crystal, symmetry, system, theory, workfunction [eV]
(010) V₃Mo surface, Cmcm, slab thickness = 12.6 Å, EV93, 4.18
PdTaF6, C2/m, "sheet, 2 layers", r2SCAN+D3(BJ), 6.08
(10-10) YbZnPb surface, P6₃mc, slab thickness = 8.1 Å, PBEsol, 4.26
(110) Ru₃GeSi₂ surface, P4/mmm, slab thickness = 6.2 Å, LDA, 5.12